Computed values

The (110) surface of Pt3 Rh1 V2 (space group No. 25) (film thickness 8.7 Å) was studied in HSE06 hybrid DFT, where its calculated band gap equals 0.00 eV. In substituting for Sn (6-fold site) in Ca1 Sn2 (space group No. 166) (25% In substitution) was studied in r2SCAN+SOC, where its density of states within about 0.4 eV of the Fermi level equals 0.352 states/eV per atom. La7Pt28Al19Sn2 (space group P1) (far pair) was studied in r2SCAN meta-GGA, where its shortest distance between the two Sn atoms equals 5.443 Å. Within r2SCAN meta-GGA, neutral antisite Cu on the W sublattice (next to 4 Ag and 8 Al) in Ag2 Al3 Cu1 W2 (space group No. 99) (32-atom supercell) is found to have a density of states within about 0.4 eV of the Fermi level of 0.514 states/eV per atom. Within DFT-LDA, the (100) surface of Hf2 Ni1 (space group No. 140) (film thickness 9.5 Å) (remark: doubtful: it includes the strain energy of another functional's geometry) is found to have a surface energy of 2.37 J/m2. A neutral As-site vacancy in As1 Nb4 Ni1 (space group No. 124) (24-atom supercell, referenced to the pure elements) was studied in r2SCAN meta-GGA, where its formation energy equals 2.00 eV. Within PET-OMat-S (machine-learned potential), Rh substituting for Ti in Ti3Se4 (space group P63/m) (1 in 12) is found to have a substitution energy of 2.21 eV. B4 Ir5 La2 (space group No. 69) was studied in HSE12s, where its density of states within about 0.4 eV of the Fermi level equals 0.217 states/eV per atom.